Calculated properties

SnTeS<sub>4</sub> in Pmn2<sub>1</sub>, 2D slab, 4-layer-thick film | rVV10 (remark: doubtful) | ionization potential: 6.14 eV
TiMoS<sub>4</sub> in Cm, 2D slab, 2-layer-thick film | BEEF-vdW | ionization potential: 6.53 eV